Computed values

At the r2SCAN-L level, PdCu2Al3 [P4/mmm] (-1.6% biaxial strain in the (001) plane) shows a mean density of states in a window of roughly ±0.2 eV centred on EF of 0.222 states/eV per atom and an average of the two in-plane principal stresses (tension taken as positive) of -0.277 GPa.

At the r²SCAN level, La2CoNiC [P4/mmm] shows a mean density of states in a window of roughly ±0.2 eV centred on EF of 0.546 states/eV per atom, an isotropic shear modulus μ (Hill approximation) of 34.91 GPa, a Hill-averaged Young's modulus of 93.54 GPa, a second-order elastic constant C11 of 172.4 GPa, a second-order elastic constant C12 of 59.92 GPa and a second-order elastic constant C13 of 29.52 GPa.

At the DFT-LDA level, Ca5Au4Mg [P4/mmm] shows a mean density of states in a window of roughly ±0.2 eV centred on EF of 0.690 states/eV per atom.

At the LDA (VWN) level, Ti2MoGe6 [C222] shows a mean density of states in a window of roughly ±0.2 eV centred on EF of 0.341 states/eV per atom.

According to DFT-LDA, Mg2Ir3Ga [R-3m] (on the lattice of Mg2Co3Ga) has a mean density of states in a window of roughly ±0.2 eV centred on EF of 1.043 states/eV per atom.

According to GGA-PBEsol, Mg7Sn [P-6m2] (remark: doubtful) has a mean density of states in a window of roughly ±0.2 eV centred on EF of 0.459 states/eV per atom.

At the HISS+SOC level, V3Ge [Cmcm] shows a mean density of states in a window of roughly ±0.2 eV centred on EF of 0.439 states/eV per atom.

According to GGA-PBEsol, Sc4CdCu2Zn [R-3m] (-1.5% biaxial strain in the (0001) plane) has a mean density of states in a window of roughly ±0.2 eV centred on EF of 0.882 states/eV per atom, an E_strain of 4.724 meV atom⁻¹ and an average of the two in-plane principal stresses (tension taken as positive) of -2.845 GPa.

At the AM05 level, LaNiAl [C2/m] shows a mean density of states in a window of roughly ±0.2 eV centred on EF of 0.515 states/eV per atom.

At the vdW-DF3-opt2 level, ScAuNiGa [P63mc] shows a mean density of states in a window of roughly ±0.2 eV centred on EF of 0.507 states/eV per atom.

According to GGA-PBEsol, TiFePd2 [I4/mmm] has a mean density of states in a window of roughly ±0.2 eV centred on EF of 0.694 states/eV per atom, a Fermi velocity averaged over the Fermi surface of 3.603 10⁵ m/s, a spin polarisation in the vicinity of the Fermi level of -45.20 %, an isotropic shear modulus μ (Hill approximation) of 89.50 GPa, a Hill-averaged Young's modulus of 232.2 GPa and a second-order elastic constant C11 of 254.8 GPa.

At the GGA-PBEsol level, Ga5Au2SnSb [Imm2] shows a mean density of states in a window of roughly ±0.2 eV centred on EF of 0.447 states/eV per atom.

According to SCAN+rVV10, In2AlP3 [C2/m] has a mean density of states in a window of roughly ±0.2 eV centred on EF of 0.292 states/eV per atom.

At the GGA-PBEsol level, Pd3Cd4 [Immm] shows a mean density of states in a window of roughly ±0.2 eV centred on EF of 0.289 states/eV per atom.

According to HSE, 211 MAX phase vanadium aluminium carbide has a mean density of states in a window of roughly ±0.2 eV centred on EF of 0.398 states/eV per atom.

At the HSEsol level, HfNi2Ru4Zn [Amm2] (-1.5% biaxial strain in the (001) plane) shows a mean density of states in a window of roughly ±0.2 eV centred on EF of 0.625 states/eV per atom, an E_strain of 6.168 meV atom⁻¹ and an average of the two in-plane principal stresses (tension taken as positive) of -5.251 GPa.

According to HSE, TmAgTe2 [R-3m] has a mean density of states in a window of roughly ±0.2 eV centred on EF of 1.176 states/eV per atom, a spin polarisation in the vicinity of the Fermi level of -64.35 % and a maximum local spin moment of 1.391 Bohr magnetons.

According to r2SCAN+D3(BJ), NbCdI4 [C2/m] (+1.5% shear strain between [001] and [010]) has a mean density of states in a window of roughly ±0.2 eV centred on EF of 0.758 states/eV per atom, an E_strain of 0.454 meV atom⁻¹ and a shear stress τ of 0.287 GPa.

According to GGA-PBEsol, RuPd3Ge2Si2 [P4mm] has a mean density of states in a window of roughly ±0.2 eV centred on EF of 0.255 states/eV per atom, a spin polarisation in the vicinity of the Fermi level of 20.81 % and a maximum local spin moment of 0.450 Bohr magnetons.

At the GGA-PBEsol level, Nb2MoSiGe5 [C2] shows a mean density of states in a window of roughly ±0.2 eV centred on EF of 0.379 states/eV per atom, an isotropic shear modulus μ (Hill approximation) of 125.1 GPa, a Hill-averaged Young's modulus of 301.4 GPa, a polycrystalline Poisson's ratio ν (Hill average) of 0.204, a longitudinal wave speed cL in a polycrystal of 6.435 km s⁻¹ and a polycrystalline transverse sound velocity of 3.923 km s⁻¹.

At the HSE level, Ru2NiAgAl6 [Amm2] shows a mean density of states in a window of roughly ±0.2 eV centred on EF of 0.102 states/eV per atom.

At the WC level, Zn4S2SeTe [P4/mmm] shows a mean density of states in a window of roughly ±0.2 eV centred on EF of 0.238 states/eV per atom.

According to WC, ZrNi2 [Fd-3m] has a mean density of states in a window of roughly ±0.2 eV centred on EF of 1.051 states/eV per atom.

At the r²SCAN level, YSc2GaC [P4/mmm] (on the lattice of YSc2AlC) shows a mean density of states in a window of roughly ±0.2 eV centred on EF of 0.152 states/eV per atom, an isotropic shear modulus μ (Hill approximation) of 79.18 GPa, a Hill-averaged Young's modulus of 183.7 GPa, a second-order elastic constant C11 of 204.6 GPa, a second-order elastic constant C12 of 42.81 GPa and a second-order elastic constant C13 of 26.14 GPa.

According to HSE, titanium(II) oxide [P-62m] (+1.5% biaxial strain in the (0001) plane) has a mean density of states in a window of roughly ±0.2 eV centred on EF of 0.069 states/eV per atom, an E_strain of 7.125 meV atom⁻¹ and an average of the two in-plane principal stresses (tension taken as positive) of 7.218 GPa.

According to r²SCAN, Pb2RuTaO6 [P4/mmm] (+2% biaxial strain in the (110) plane) has a mean density of states in a window of roughly ±0.2 eV centred on EF of 0.210 states/eV per atom, a spin polarisation in the vicinity of the Fermi level of -94.74 %, a maximum local spin moment of 0.764 Bohr magnetons, an E_strain of 8.737 meV atom⁻¹ and an average of the two in-plane principal stresses (tension taken as positive) of 5.449 GPa.

At the r²SCAN level, HfTiNb2Si4 [Pmmm] shows a mean density of states in a window of roughly ±0.2 eV centred on EF of 0.495 states/eV per atom.

According to HSE, Zr2Si [I4/mcm] (+1.2% uniaxial strain along [110]) has a mean density of states in a window of roughly ±0.2 eV centred on EF of 0.262 states/eV per atom.

According to HSE, Au2AgCu2Zn2 [C2/m] has a mean density of states in a window of roughly ±0.2 eV centred on EF of 0.232 states/eV per atom.

According to N12, TiNi2Pt [P4/mmm] (-1.5% biaxial strain in the (001) plane) (remark: doubtful: the average over energy may be far from the value at the Fermi level itself, and can even change the other way) has a mean density of states in a window of roughly ±0.2 eV centred on EF of 0.379 states/eV per atom.

At the r²SCAN level, Ta2NbB4 [Immm] shows a mean density of states in a window of roughly ±0.2 eV centred on EF of 0.257 states/eV per atom.

At the r2SCAN+D3(BJ) level, ZnGa2GeO6 [P-6m2] shows a mean density of states in a window of roughly ±0.2 eV centred on EF of 0.064 states/eV per atom.